Simulation summary

Formula; Symmetry; Theory; Remark; net spin moment [Bohr magnetons per atom]
brownmillerite Sr2In2O5; Ima2; GGA-PBE; -; 0.00
molybdenum mononitride (MoN); Cmce; r²SCAN; -; 0.00
KMn2SbTe; I4mm; r²SCAN; -; 0.00
TlLaMnO4; P4/nmm; r²SCAN; the magnetic order is undecided; 0.43
CaAg2O2; P41212; HSE06; -; 0.00
Hf2BCl2; P-3m1; HSE06+D3; -; 0.00
Ba2Mg14Al3; R-3m; GGA-PBEsol; -; 0.00
KHgAu(CN)3; C2/m; GGA-PBEsol; -; 0.00
RbCu3Br4; P2; r²SCAN+rVV10; -; 0.00
CdTe; Pm-3n; r²SCAN+rVV10; -; 0.00
KCaPS4; P21; GGA-PBE; -; 0.00
Na2RuNbO6; C2/m; r²SCAN+rVV10; -; 0.00
(C3NSCl3)2(Cl2); P-1; PBE+D3; -; 0.00
LuBiTe3; R3m; r²SCAN+rVV10; -; 0.00
cesium hexafluoroniobate(V) (CsNbF6); Fm-3m; r²SCAN; -; 0.00
GdZnAl; P63mc; r²SCAN; -; 0.00
MnNi2Ir; P4/mmm; r²SCAN; -; 1.18
ScBeC2; Amm2; r²SCAN; -; 0.00
KNiO2; Cmcm; r²SCAN+rVV10; the magnetic order is undecided; 0.25
LaGaGe; P-3m1; r²SCAN; -; 0.00
Y3Sc3CoPd2; P-62m; GGA-PBE; -; 0.00
AgBaYSe3; Cmcm; GGA-PBE; -; 0.00
MgZn3Se4; P-43m; r²SCAN; -; 0.00
BaMgIr2Si; P4/nmm; GGA-PBE; -; 0.00